DFT results

compound	space group	case	theory	remark	energy of formation [eV]
Mo2 Se3 Te1	No. 156	neutral missing Se atom (site 3 of 3), 24-atom simulation cell, with respect to the elemental phases	PBE+D3(BJ)	-	3.4
platinum ditelluride	No. 164	neutral Pt antisite on the Te site, platinum-rich, 27 atoms/cell	PBEsol	doubtful: it includes the strain energy of another functional's geometry	1.2
H2 Ti1 Zr1	No. 47	neutral missing Zr atom, 32-atom simulation cell, with respect to the elemental phases	PET-OMat-S (machine-learned potential)	-	2.2
gallium antimonide	No. 156	neutral missing Ga atom, antimony-rich, 36 atoms/cell	r2SCAN	doubtful	1.8
As1 Ga6 P2 Sb3	No. 6	neutral As antisite on the P site (site 1 of 2), 24-atom simulation cell, with respect to the elemental phases	PBEsol	doubtful	0.1
La1 Ni2 Si1	No. 166	neutral missing La atom, 32-atom simulation cell, with respect to the elemental phases	PBEsol	-	3.7
Al4 C5 Zr2	No. 166	neutral missing Al atom (site 1 of 2), 44-atom simulation cell, with respect to the elemental phases	r2SCAN	-	5.9
B4 Re1 Ru1	No. 187	neutral missing Ru atom, 24-atom simulation cell, with respect to the elemental phases	LDA	doubtful: it includes the strain energy of another functional's geometry	4.5
kochkarite (PbBi4Te7)	P-3m1	neutral Bi-on-Te antisite (site 3 of 4), 36-atom cell, from the pure elements	PET-OMat-S (machine-learned potential)	doubtful: it includes the strain energy of another functional's geometry	0.7
palladium diarsenide	No. 205	neutral missing As atom, palladium-rich, 24 atoms/cell	r2SCAN	doubtful: it includes the strain energy of another functional's geometry	1.3
Ge3 N8 Si3	No. 44	neutral N interstitial, 28-atom simulation cell, with respect to the elemental phases	BLYP+D3	doubtful: it includes the strain energy of another functional's geometry	5.8
Mo1 S3 Te1 V1	No. 156	neutral Te antisite on the S site (site 3 of 3), 24-atom simulation cell, with respect to the elemental phases	PET-OMat-S (machine-learned potential)	doubtful: it includes the strain energy of another functional's geometry	1.1